Computed values

Calculations on Pt3Ni2Au (P4/mmm) with DFT (LDA) yield a density of states within about 0.2 eV of the Fermi level of 1.474 states/eV per atom, a spin polarisation near the Fermi level of -13.30 % and a largest spin moment on one atom of 0.425 μB.
Calculations on ordered ZnS0.2Te0.8 (R3m) (shear strain of +1.12% between the [11-20] and [0001] directions) with PET-MAD-S 1.6 (machine-learned potential) yield a lowest optical phonon at the zone centre (negative if imaginary) of 32.54 cm⁻¹.
Calculations on Cu2NiAl3 (P4/mmm) with hybrid DFT (HSE06) yield a calculated band gap of 0.00 eV.
Calculations on TiTa2V3N6 (P3m1) (in the TiTa2Nb3N6 lattice) with WC yield a magnetic moment of 0.06 μB/atom.
With DFT (r2SCAN), we obtain for Al5P4Sb (I-4m2) a lowest optical phonon at the zone centre (negative if imaginary) of 72.59 cm⁻¹, a mean lattice thermal conductivity at 300 K of 35.30 W/(m K), a lattice thermal conductivity across the c axis at 300 K of 44.73 W/(m K) and a mean lattice thermal conductivity at 300 K with a single isotope of each element of 35.62 W/(m K).
With hybrid DFT (HSE06), we obtain for ZrCo3Al2 (P4/mmm) a density of states within about 0.4 eV of the Fermi level of 0.358 states/eV per atom.
With hybrid DFT (HSE06), we obtain for CsLuO2 (P63/mmc) a volume of 17.7 Å³/atom.
Calculations on TiMoAuAl (Pmmm) with DFT (r2SCAN) yield a lattice constant a of 3.429 Å, a lattice constant b of 4.102 Å, a lattice constant c of 4.428 Å, a density of 9.805 g/cm³ and a mean distance to the nearest neighbour of 2.673 Å.
With r2SCAN+D3(BJ)-ATM, we obtain for Mg2ScWS5O (P1) a volume of 18.2 Å³/atom.
With DFT-PBEsol, we obtain for Fe6SnGe (P4/mmm) an elastic constant C13 of 176.1 GPa, an elastic constant C33 of 223.0 GPa, an elastic constant C44 of 111.8 GPa, a largest spin moment on one atom of 2.251 μB, a Poisson's ratio (Hill average) of 0.346 and a longitudinal speed of sound in a polycrystal of 5.615 km/s.
With DFT-PBEsol, we obtain for Ni2PdO4 (Cmmm) (remark: not the ground state) a volume of 10.4 Å³/atom.
Calculations on Heusler ScPd2Sn (uniaxial [001] strain of +2%) with DFT (r2SCAN) yield a density of states within about 0.2 eV of the Fermi level of 0.453 states/eV per atom, a mean Fermi velocity of 5.212 10⁵ m/s, a Drude plasma energy (mean over directions) of 4.487 eV, a Drude plasma energy (in the basal plane) of 4.399 eV, a Drude plasma energy (along c) of 4.656 eV and a resistivity times mean free path, ρλ (mean over directions) of 14.13 10⁻¹⁶ Ω m².
Calculations on ZnGa2STe2Se (P1) ((100)-plane biaxial strain: +0.8%) with PET-MAD-S 1.6 (machine-learned potential) yield a volume of 27.0 Å³/atom.
Calculations on ordered In0.4Ga0.6P0.8Sb0.2 (R3m) with BEEF-vdW yield a volume of 25.2 Å³/atom.
Calculations on BaLaTe2 (R-3m) with DFT-PBEsol yield a volume of 36.4 Å³/atom.
Calculations on Cd5NiO6 (C2/m) with DFT-PBEsol yield a longitudinal speed of sound in a polycrystal of 5.156 km/s, a transverse speed of sound in a polycrystal of 2.449 km/s and an elastic Debye temperature of 356.1 K.
Calculations on ScAg2In4 (P4/mmm) with DFT (r2SCAN) yield a formation energy of -0.24 eV/atom.
Calculations on cubic antiperovskite Sr3SnO with DFT (r2SCAN) yield a lowest optical phonon at the zone centre (negative if imaginary) of 85.16 cm⁻¹.
With HSE12s, we obtain for AuPb (P21/m) a density of states within about 0.2 eV of the Fermi level of 0.373 states/eV per atom.
With DFT (r2SCAN), we obtain for Hf2Ge (I4/mcm) (uniaxially strained by +4.5% along [100], zero transverse strain) a mean distance to the nearest neighbour of 2.784 Å, a shortest distance from Hf to its first shell of neighbours of 2.857 Å and a longest distance from Hf to its first shell of neighbours of 3.682 Å.
With DFT-PBEsol, we obtain for NaLi2P (R3m) (remark: doubtful; without LO-TO splitting) a highest zone-center phonon of 474 cm-1.
With DFT (r2SCAN), we obtain for ordered PbSe1.5S0.5 (Fmm2) a density of 7.154 g/cm³, a mean distance to the nearest neighbour of 2.587 Å, a lattice constant a of 7.742 Å, a lattice constant b of 9.050 Å, a lattice constant c of 9.054 Å and a mean distance from Se to its nearest neighbour of 2.326 Å.
Calculations on Sc4Pd4AgAu3 (Imm2) with PET-MAD-S 1.6 (machine-learned potential) yield a volume of 17.6 Å³/atom.
Calculations on ordered Cd0.5Mg0.5S0.75Se0.25 (Amm2) with vdW-DF3-opt2 yield a calculated band gap of 1.57 eV.